Simulation summary

Ba3Ho2O6 (space group I4/mmm) was studied in a fit to the RPA's screening (on r2SCAN's bands), where its range-separation parameter equals 1.34 Å⁻¹.
Ti2VO5 (space group C2/c) was studied in HSE06, where its theoretical smallest valence-to-conduction band separation at the same k-point equals 0.97 eV.
TbZrSb (space group I4/mmm) was studied in r2SCAN+rVV10 (remark: 4f moments left out), where its magnetization M equals 0.0 Bohr magnetons per atom.
Ta4CoBe (space group P4/mcc) was studied in r²SCAN, where its G-modulus equals 97 GPa and its tensile modulus equals 253 GPa.
A B interstitial in MgSi23 (space group Pm-3n) was studied in r²SCAN, where its Δμ_tot of the cell upon incorporation of a single B atom equals 0.00 Bohr magnetons.
Mn5Si3-type pentaniobium trisilicide was studied in r²SCAN, where its elongation of the Wulff shape equals 1, its ECS flatness equals 1.254, its area fraction of the dominant facet family in the Wulff shape equals 30 %, its area-averaged γ of the equilibrium crystal shape (ECS) equals 2.22 J m-2, its 5 nm particle formation energy equals -0.352 eV per atom and its Wulff shape sphericity Ψ equals 0.97.
Y3InO (space group Pm-3m) was studied in r2SCAN+rVV10, where its ΔHf equals -1.6 eV per atom.
La3NiIr2 (space group Cmcm) was studied in r²SCAN, where its G-modulus equals 22 GPa and its tensile modulus equals 60 GPa.
Ba3AgCr4(PO4)8 (space group P1) was studied in r2SCAN+U, where its cell volume per atom equals 13 Å^3/atom.
Within G₀W₀@r2SCAN, InSbSe (space group Pnma) is found to have a theoretical Eg (G0W0) of 1.20 eV.
A (01-12)-oriented surface of BaMgO2 (space group P3121) was studied in the study of adsorption in HSE06+D4 (starting from r2SCAN's structures), where its HSE06+D4 adsorption energy of fluorine equals -1.173 eV.
The (110) surface of AgInTe2 (space group I-42d) was studied in r2SCAN+rVV10, where its depth of the conduction band minimum below the vacuum level in semilocal DFT equals 4.63 eV and its ionisation energy I at the semilocal level equals 5.18 eV.